With PBEsol, we obtain for Ni substituting for Rh (13-fold site) in Mg5Rh6P (C2/m) (1 in 12) a substitution energy of 0.46 eV.

With SevenNet-0+D3(BJ) (machine-learned potential), we obtain for As$_{Ge}$ (site 1 of 6) in Ge$_{11}$Si (C2) (1-in-44 replacement) a substitution energy of 0.22 eV.

With r2SCAN, we obtain for LaY$_{2}$Ni$_{4}$Zn$_{2}$ (C2/m) a lattice constant a of 9.738 Å, a lattice constant b of 4.143 Å, a lattice constant c of 8.149 Å, a density of 6.955 g/cm³, a mean distance to the nearest neighbour of 2.562 Å and a β of the conventional cell of 97.77 °.

Calculations on a neutral Ag interstitial in PdAg8 (I4/mmm) (27-atom cell) with optB86b-vdW (remark: doubtful) yield a density of states within about 0.4 eV of the Fermi level of 0.229 states/eV per atom.

With HSE06, we obtain for Zn$_{Mg}$ (next to 6 Mg and 8 Sc) in Mg$_{5}$Sc$_{6}$Al (Cmmm) (1-in-15 replacement) a density of states within about 0.4 eV of the Fermi level of 0.689 states/eV per atom.

Calculations on a (100)-oriented surface of CaZrV$_{2}$O$_{8}$ (I$\bar{4}$m2) (10.5 Å thick film) with r2SCAN yield a surface energy of 0.55 J/m2.

Calculations on neutral Ge$_{i}$ in SnGe$_{2}$Si$_{5}$ (P3m1) (48-atom simulation cell) with GFN1-xTB (tight binding) yield a density of states within about 0.4 eV of the Fermi level of 0.220 states/eV per atom.

With SevenNet-0 (machine-learned potential), we obtain for neutral Mg$_{Ni}$ in MgScNi$_{4}$ (F$\bar{4}$3m) (24-atom cell, chemical potentials of the pure elements) a formation energy of 0.90 eV.

With HSE06, we obtain for neutral H$_{i}$ in Hf$_{2}$N (Pnnm) (24-atom simulation cell) a density of states within about 0.4 eV of the Fermi level of 0.294 states/eV per atom.

With SevenNet-0+D3(BJ) (machine-learned potential), we obtain for F substituting for O (site 4 of 4) in K6CuSi2O8 (P-1) (1 in 16) a substitution energy of -0.94 eV.

With HISS, we obtain for neutral O$_{i}$ in SiP$_{2}$O$_{7}$ (P2$_{1}$/c) (40-atom simulation cell) a calculated widest gap near the Fermi level of 8.446 eV and a calculated gap between filled and empty levels of 8.446 eV.

Calculations on neutral Va$_{P}$ (6-fold site) in CaRu$_{6}$P$_{4}$ (P$\bar{6}$m2) (33-atom cell, chemical potentials of the pure elements) with PBEsol yield a formation energy of 4.87 eV.